Calculated properties

Task: estimate the LDA result for cubic perovskite FeBiO₃ (remark: not the ground state).
Answer: highest spin magnetic moment among all atomic sites 2.889 μ_B
Experiment gives FeBiO3 (R3c) an ordered moment of 3.8 μB (for Fe, approximate).

Q: What does PET-OMat-S+D3(BJ) (machine-learned potential) give for ordered Sn₀.₅Ge₀.₅O₂ (I4₁/amd)?
A: The bulk modulus K is 180 GPa.

Q: What does HSE give for Zn₂Sb₂O₇ (C2/m) (uniaxially strained by +2.4% along [001])?
A: The calculated direct band gap is 3.572 eV, the energy relative to the unstrained structure is 0.852 meV/atom and the σ (uniaxial, tension positive) is 0.897 GPa.

Q: What does TM give for TiVRh (P2/c) (P = 5 GPa)?
A: The electronic DOS in a window of about ±0.4 eV centered on the Fermi energy is 1.003 states/eV per atom.

Task: estimate the GGA-PBEsol result for MgTiZn (P4/nmm).
Answer: electronic DOS in a window of about ±0.2 eV centered on the Fermi energy 0.686 states/eV per atom, shear modulus (VRH average) 42.86 GPa, VRH Young's modulus 106.7 GPa, c11 99.17 GPa, c12 56.33 GPa and c13 52.39 GPa

Task: estimate the r2SCAN-L result for YCu₂Ga₂ (P4/nmm).
Answer: calculated band gap 0.00 eV

Q: What does EAM (force field) give for Co₇Ni₂Cu (P3m1)?
A: The lowest zone-centre optic mode frequency (negative when imaginary) is 40.84 cm⁻¹.

Q: What does HSE03 give for Co₃Ni₂ (P4/mmm)?
A: The magnetic moment per atom is 1.41 μB/atom.
Experimentally, Co0.6Ni0.4 (alloy, Fm-3m) has a saturation moment per atom of 1.33 μB.

Q: What does GGA-PBEsol give for Ag₂Ni₂TeO₆ (C2/m)?
A: The lattice parameter along the a axis is 5.259 Å, the lattice parameter b is 9.013 Å, the c lattice constant is 5.840 Å, the theoretical density is 6.838 g/cc, the average nearest-neighbor distance is 2.055 Å and the conventional unit cell angle β is 102.4 deg.

Task: estimate the GGA-PBEsol result for Pd₃Pt₃Ge₈ (P2/m) (P2/m ordering, 0% unlike pairs).
Answer: E_form -0.37 eV atom⁻¹

Task: estimate the HSE result for BaMn₂NP (Cmcm) (remark: not the ground state).
Answer: magnetic moment per atom 1.26 μB/atom

Task: estimate the LDA result for Sr₂MgSe₃ (P3̄m1).
Answer: atomic volume 25.6 Å³/atom

Task: estimate the PET-OMat-S (machine-learned potential) result for TaTiCoIn (P4mm).
Answer: bulk modulus K 132 GPa

Q: What does r²SCAN give for NbRuO4 (Cmmm)?
A: The electronic DOS in a window of about ±0.2 eV centered on the Fermi energy is 0.614 states/eV per atom.

Task: estimate the GGA-PBEsol result for V2ZrCo3 (P4/mmm).
Answer: magnetic moment per atom 0.24 μB/atom

Q: What does GGA-PBEsol give for VGaS₂ (R3̄m)?
A: The calculated band gap is 0.00 eV.